## NiAgCu2 (space group R3m)
GGA-PBEsol results
softest optical mode frequency at q = 0 (negative if unstable): 38.56 cm^-1

## Mg2CdZnSe4 (space group #121)
MACE-MPA-0 (machine-learned potential) results
softest optical mode frequency at q = 0 (negative if unstable): 56.47 cm^-1

## Ag2SnTe3 (space group #36)
GGA-PBEsol results
softest optical mode frequency at q = 0 (negative if unstable): 19.75 cm^-1

## CaNi2Ga2 (space group #129)
PET-OMat-S (machine-learned potential) results
softest optical mode frequency at q = 0 (negative if unstable): 66.21 cm^-1

## Ca2MgWN4 (space group #31)
GGA-PBEsol results
softest optical mode frequency at q = 0 (negative if unstable): 97.01 cm^-1

## Co3PtPd (space group #160)
GGA-PBEsol results
softest optical mode frequency at q = 0 (negative if unstable): 65.53 cm^-1

## BaNiAuP (space group #129)
PET-OMat-S (machine-learned potential) results
softest optical mode frequency at q = 0 (negative if unstable): 30.31 cm^-1

## Ta3W4Mo2 (space group #164)
GGA-PBEsol results
softest optical mode frequency at q = 0 (negative if unstable): 106.0 cm^-1

## SrRhPdP2 (space group #119)
GGA-PBEsol results
softest optical mode frequency at q = 0 (negative if unstable): 85.44 cm^-1

## InGeTe3 (space group #148)
rVV10 results
softest optical mode frequency at q = 0 (negative if unstable): 27.36 cm^-1

## Sr2MgNiIn6 (space group P-3m1)
GGA-PBEsol results
softest optical mode frequency at q = 0 (negative if unstable): 41.72 cm^-1

## Pd2Ag7 (space group #162)
PET-OMat-S (machine-learned potential) results
softest optical mode frequency at q = 0 (negative if unstable): 63.13 cm^-1

## Y3RhNi (space group #11)
PET-OMat-S (machine-learned potential) results
softest optical mode frequency at q = 0 (negative if unstable): 64.25 cm^-1

## V2Pd (space group #129)
PET-OMat-S (machine-learned potential) results
softest optical mode frequency at q = 0 (negative if unstable): 82.53 cm^-1

## Nb4GeC2Sb (space group #187)
GGA-PBEsol results
softest optical mode frequency at q = 0 (negative if unstable): 90.05 cm^-1

## InSb3S6 (space group P21/m)
PET-OMAD-S+D3(BJ) (machine-learned potential) results
softest optical mode frequency at q = 0 (negative if unstable): 29.99 cm^-1

## Hf10Ga6C (space group P-31m)
GGA-PBEsol results
softest optical mode frequency at q = 0 (negative if unstable): 40.05 cm^-1

## In2TiF6 (space group #12)
GGA-PBEsol results
softest optical mode frequency at q = 0 (negative if unstable): 32.30 cm^-1

## Hf2TaGe6 (space group C222)
GGA-PBEsol results
softest optical mode frequency at q = 0 (negative if unstable): 77.06 cm^-1

## La2CoRhO6 (space group #148)
GGA-PBEsol results
softest optical mode frequency at q = 0 (negative if unstable): -25.44 cm^-1

## LiTaCoAl (space group #216)
PET-OMat-S (machine-learned potential) results
softest optical mode frequency at q = 0 (negative if unstable): 209.1 cm^-1

## Zn2ZrF8 (space group #12)
PET-MAD-S 1.6 (machine-learned potential) results
softest optical mode frequency at q = 0 (negative if unstable): 78.47 cm^-1

## SrMg2I6 (space group #12)
SevenNet-l3i5+D3(BJ) (machine-learned potential) results
softest optical mode frequency at q = 0 (negative if unstable): 26.50 cm^-1

## Pd8Al (space group #139)
GGA-PBEsol results
softest optical mode frequency at q = 0 (negative if unstable): 111.9 cm^-1